GaRuSr [P4/nmm], (101) facet, 7.5 Å thick film | hybrid DFT (HSE06) (remark: doubtful: it includes the strain energy of another functional's geometry) | surface energy 1.08 J/m2
Ga₅Cu₂Ba [Immm], (010) facet, 10.6 Å thick film | HSE12s (remark: doubtful: it includes the strain energy of another functional's geometry) | surface energy 0.92 J/m2
L21 AlNi₂Sc, (110) facet, 6.3 Å thick film | DFT-PBEsol | surface energy 1.67 J/m2
CuMg₅ [P6̄2m], (101̄0) facet, 13.8 Å thick film | EAM (force field) | surface energy 0.49 J/m2
SnCuSb₂ [I4̄2d], (110) facet, 10.9 Å thick film | DFT (r2SCAN) | surface energy 0.57 J/m2
TaPd5Al4 [P4/mmm], (101) surface, 11.6 Å film | vdW-DF2 (remark: doubtful: it includes the strain energy of another functional's geometry) | surface energy 1.21 J/m2
Mn4Co3Ni [I4/mmm], (100) surface, 8.0 Å film | r2SCAN+rVV10 (remark: doubtful: it includes the strain energy of another functional's geometry) | surface energy 2.66 J/m2
W2NiP3 [C2/m], (100) surface, 6.1 Å film | r2SCAN+SOC | surface energy 2.41 J/m2